Calculated properties

reduced-density amorphous InGaZnO<sub>4</sub> (ρ = 5.53 g cm⁻³), O atom (bonded to 2 In and 1 Zn; 2.56 Å from the defect) at an O vacancy holding one H (charge -1; as H on metal; the missing O was bonded to 3 In and 1 Zn; nearest metals In at 1.7 Å, Zn at 2.0 Å, In at 2.5 Å, In at 2.7 Å and In at 2.8 Å); DFT-r2SCAN (remark: such values missed their lab check; a learned potential made the glass; it may ionize in a larger cell; metals trap two of the electrons, and in HSE06 such forms are almost never as stable as charge +1); C_Q(¹⁷O): 4.15 MHz; η<sub>Q</sub>: 0.53
amorphous In-Ga oxide (In:Ga = 3:1), O atom (bonded to 4 In at 2.12 to 2.24 Å), defect-free, quenched sample 2; LAK on r2SCAN geometries (remark: such values missed their lab check; a learned potential made the glass); C_Q(¹⁷O): -2.32 MHz
amorphous Ga2O3, O atom (bonded to 3 Ga; 3.61 Å from the defect) at interstitial H (charge -1; as a hydroxyl; nearest metals Ga at 2.4 Å, Ga at 2.5 Å, Ga at 2.5 Å, Ga at 2.6 Å and Ga at 2.9 Å); HSE06 on r2SCAN geometries (remark: such values missed their lab check; a learned potential made the glass; metals trap two of the electrons, and in HSE06 such forms are almost never as stable as charge +1); C_Q(¹⁷O): 5.38 MHz
amorphous mixed oxide of indium, gallium and zinc in the atomic proportions 2:1:2, O atom (bonded to 4 In and 1 Zn; 3.53 Å from the defect) at an O vacancy holding one H (charge +1; as H on metal; the missing O was bonded to 2 Ga and 1 Zn; nearest metals Ga at 1.8 Å, Zn at 2.1 Å, Ga at 2.3 Å, Zn at 2.9 Å and In at 3.2 Å); DFT-r2SCAN (remark: such values missed their lab check; a learned potential made the glass; the sign means little, as η is near 1); C_Q(¹⁷O): 1.75 MHz; η<sub>Q</sub>: 0.94
amorphous In-Ga oxide (In:Ga = 1:1), O atom (bonded to 1 In and 2 Ga at 1.87 to 2.07 Å), defect-free, quenched sample 3; HSE06 on r2SCAN geometries (remark: such values missed their lab check; a learned potential made the glass); C_Q(¹⁷O): 5.31 MHz
amorphous In-Ga oxide (In:Ga = 2:1), O atom (bonded to 3 In at 2.02 to 2.39 Å), defect-free, quenched sample 1; r2SCAN with semicore states (remark: such values missed their lab check; a learned potential made the glass); C_Q(¹⁷O): 5.52 MHz
amorphous mixed oxide of indium, gallium and zinc in the atomic proportions 3:1:2, O atom (bonded to 2 In and 2 Zn; 3.73 Å from the defect) at interstitial H (charge -1; as H on metal; nearest metals In at 1.8 Å, In at 2.1 Å, Zn at 2.6 Å, Ga at 3.1 Å and In at 3.2 Å); DFT-r2SCAN (remark: such values missed their lab check; a learned potential made the glass; usually not the lowest form at this charge); C_Q(¹⁷O): 2.47 MHz; η<sub>Q</sub>: 0.44
amorphous mixed oxide of indium, gallium and zinc in the atomic proportions 1:4:1, O atom (bonded to 2 In and 1 Ga at 1.86 to 2.15 Å), no defects, quench #1; HSE06 on r2SCAN geometries (remark: such values missed their lab check; a learned potential made the glass); C_Q(¹⁷O): 5.29 MHz
non-crystalline In-Zn oxide of metal composition In:Zn = 1:3, O atom (bonded to 2 In and 2 Zn; 2.67 Å from the defect) at an O vacancy (charge +2; the missing O was bonded to 4 In; nearest metals In at 2.2 Å, In at 2.5 Å, In at 2.6 Å, In at 2.6 Å and Zn at 2.9 Å); HSE06 on r2SCAN geometries (remark: such values missed their lab check; a learned potential made the glass); C_Q(¹⁷O): 4.35 MHz
amorphous In-Ga-Zn oxide (In:Ga:Zn = 1:2:1), O atom (bonded to 2 In, 1 Ga and 1 Zn at 1.89 to 2.64 Å), defect-free, quenched sample 4; r2SCAN with semicore states (remark: such values missed their lab check; a learned potential made the glass); C_Q(¹⁷O): 5.05 MHz
amorphous mixed oxide of indium, gallium and zinc in the atomic proportions 1:3:2, O atom (bonded to 2 Ga and 1 Zn; 2.80 Å from the defect) at an O vacancy holding one H (charge +1; as H on metal; the missing O was bonded to 1 In and 3 Ga; nearest metals Ga at 1.6 Å, Ga at 2.3 Å, In at 2.4 Å, Ga at 2.5 Å and Ga at 3.1 Å); DFT-r2SCAN (remark: such values missed their lab check; a learned potential made the glass); C_Q(¹⁷O): 4.60 MHz; η<sub>Q</sub>: 0.83
amorphous In-Ga-Zn oxide (In:Ga:Zn = 2:1:1), O atom (bonded to 1 In and 2 Ga; 4.00 Å from the defect) at an O vacancy holding two H (charge 0; as two H on metals; the missing O was bonded to 3 In and 1 Zn; nearest metals In at 2.0 Å, In at 2.2 Å, In at 2.3 Å, Zn at 3.1 Å and Ga at 3.6 Å); HSE06 on r2SCAN geometries (remark: such values missed their lab check; a learned potential made the glass); C_Q(¹⁷O): 5.97 MHz
non-crystalline Ga-Zn oxide of metal composition Ga:Zn = 1:5, O atom (bonded to 4 Zn; 2.60 Å from the defect) at interstitial H (charge -1; as H on metal; nearest metals Ga at 1.6 Å, Zn at 2.0 Å, Zn at 2.8 Å, Zn at 2.9 Å and Zn at 3.1 Å); HSE06 on r2SCAN geometries (remark: such values missed their lab check; a learned potential made the glass; usually not the lowest form at this charge; includes a lasting rearrangement of the glass); C_Q(¹⁷O): 1.96 MHz
amorphous mixed oxide of indium, gallium and zinc in the atomic proportions 1:3:6, O atom (bonded to 3 Zn at 1.86 to 1.92 Å) (the higher in coupling of 2 such), no defects, quench #1; HSE06 on r2SCAN geometries (remark: such values missed their lab check; a learned potential made the glass); C_Q(¹⁷O): 4.69 MHz
amorphous In-Zn oxide (In:Zn = 1:1), O atom (bonded to 1 In and 3 Zn; 1.80 Å from the defect) at interstitial H (charge -1; as a hydroxyl; nearest metals Zn at 2.2 Å, Zn at 2.4 Å, In at 2.6 Å, In at 2.6 Å and In at 2.7 Å); DFT-r2SCAN (remark: such values missed their lab check; a learned potential made the glass; metals trap two of the electrons, and in HSE06 such forms are almost never as stable as charge +1; includes a lasting rearrangement of the glass); C_Q(¹⁷O): 3.53 MHz; η<sub>Q</sub>: 0.59
non-crystalline In-Ga oxide of metal composition In:Ga = 1:5, O atom (bonded to 3 Ga at 1.81 to 1.93 Å) (the higher in coupling of 2 such), no defects, quench #2; r2SCAN with semicore states (remark: such values missed their lab check; a learned potential made the glass); C_Q(¹⁷O): 5.21 MHz
non-crystalline In-Zn oxide of metal composition In:Zn = 1:2, O atom (bonded to 4 Zn at 1.91 to 2.20 Å), no defects, quench #1; LAK on r2SCAN geometries (remark: such values missed their lab check; a learned potential made the glass); C_Q(¹⁷O): 2.43 MHz
non-crystalline Ga-Zn oxide of metal composition Ga:Zn = 5:1, O atom (bonded to 3 Ga; 3.01 Å from the defect) at an O vacancy holding two H (charge +2; as one H on metal and a hydroxyl; the missing O was bonded to 2 Ga and 2 Zn; nearest metals Ga at 1.8 Å, Zn at 2.2 Å, Ga at 2.3 Å, Zn at 2.5 Å and Ga at 3.2 Å); HSE06 on r2SCAN geometries (remark: such values missed their lab check; a learned potential made the glass); C_Q(¹⁷O): 6.04 MHz
non-crystalline In-Zn oxide of metal composition In:Zn = 5:1, O atom (neighbours In at 2.09 Å (which has 6 O), In at 2.11 Å (6 O), In at 2.19 Å (5 O); 3.45 Å from the defect) at an O vacancy (charge 0; the missing O was bonded to 4 In; nearest metals In at 2.1 Å, In at 2.2 Å, In at 2.6 Å, In at 2.7 Å and Zn at 3.3 Å); DFT-r2SCAN (remark: such values missed their lab check; a learned potential made the glass; the structure isn't a minimum in HSE06); C_Q(¹⁷O): 5.22 MHz; η<sub>Q</sub>: 0.69
amorphous mixed oxide of indium, gallium and zinc in the atomic proportions 3:1:1, O atom (bonded to 2 In and 2 Zn; 3.17 Å from the defect) at an O vacancy (charge 0; the missing O was bonded to 4 In; nearest metals In at 1.9 Å, In at 2.0 Å, In at 2.6 Å, In at 2.6 Å and In at 3.6 Å); DFT-r2SCAN (remark: such values missed their lab check; a learned potential made the glass); C_Q(¹⁷O): -2.73 MHz; η<sub>Q</sub>: 0.37
non-crystalline Ga-Zn oxide of metal composition Ga:Zn = 1:1, O atom (bonded to 1 Ga and 3 Zn; 3.04 Å from the defect) at interstitial H (charge -1; as H on metal; nearest metals Zn at 1.7 Å, Zn at 1.9 Å, Zn at 2.3 Å, Zn at 2.8 Å and Zn at 3.0 Å); DFT-r2SCAN (remark: such values missed their lab check; a learned potential made the glass; usually not the lowest form at this charge; includes a lasting rearrangement of the glass); C_Q(¹⁷O): -2.82 MHz; η<sub>Q</sub>: 0.87
amorphous mixed oxide of indium, gallium and zinc in the atomic proportions 4:2:3, O atom (bonded to 1 In, 1 Ga and 2 Zn; 3.47 Å from the defect) at interstitial H (charge -1; as a hydroxyl; nearest metals Zn at 2.3 Å, Zn at 2.3 Å, Zn at 2.5 Å, In at 2.7 Å and In at 3.1 Å); HSE06 on r2SCAN geometries (remark: such values missed their lab check; a learned potential made the glass; it may ionize in a larger cell; metals trap two of the electrons, and in HSE06 such forms are almost never as stable as charge +1); C_Q(¹⁷O): -2.86 MHz
non-crystalline In-Ga oxide of metal composition In:Ga = 1:2, O atom (bonded to 3 In and 1 Ga at 1.97 to 2.41 Å), no defects, quench #1; DFT-r2SCAN (remark: such values missed their lab check; a learned potential made the glass); C_Q(¹⁷O): 1.29 MHz; η<sub>Q</sub>: 0.47
amorphous mixed oxide of indium, gallium and zinc in the atomic proportions 2:1:3, O atom (bonded to 2 Ga and 1 Zn; 3.14 Å from the defect) at interstitial H (charge +1; as a hydroxyl; nearest metals Zn at 2.3 Å, In at 2.3 Å, Zn at 2.4 Å, Ga at 2.7 Å and Zn at 3.0 Å); DFT-r2SCAN (remark: such values missed their lab check; a learned potential made the glass); C_Q(¹⁷O): 4.54 MHz; η<sub>Q</sub>: 0.28